* TiO₂ [Fm3̄m], cell parameters taken from ZrO₂: DFT-PBEsol conduction-band effective mass 0.88 m₀; vs experimental value: unstrained TiO2 (anatase, I41/amd): electron mass = 1 m_e (single crystal)
* ordered Sc₀.₅In₀.₅N [C2/m]: RPBE conduction-band effective mass 0.46 m₀
* Al2B2N3P [P-6m2]: r2SCAN+D3(BJ) conduction-band effective mass 0.25 m₀
* ordered W₀.₅Mo₀.₅Te₂ [P6̄m2], +4.5% biaxial (0001) strain at constant perpendicular cell length: GLLB-SC conduction-band effective mass 0.66 m₀
* WCrO6 [Cmm2], +1.8% shear strain between [010] and [001]: DFT-PBEsol conduction-band effective mass 0.91 m₀
* Zn4GeSiO8 [I-4], +1.2% shear strain between [001] and [100]: DFT (LDA) conduction-band effective mass 0.30 m₀
* ordered Cd₀.₅Zn₀.₅S [P3m1]: DFT (r2SCAN) conduction-band effective mass 0.19 m₀
* Sc₆InAlN₈ [Pmmm]: DFT-PBE conduction-band effective mass 0.27 m₀
* Pb2AlTaO6 [P4/mmm], -1% biaxial strain in the (001) plane: GLLB-SC (remark: doubtful) conduction-band effective mass 0.54 m₀
* smithsonite (ZnCO3) [R-3c]: WC conduction-band effective mass 0.70 m₀
* SrPbTi₂O₆ [Amm2], -3% biaxial (001) strain at constant perpendicular cell length: DFT-PBE (remark: doubtful) conduction-band effective mass 0.67 m₀
* ScGaP2O8 [P-4]: DFT-PBE conduction-band effective mass 0.70 m₀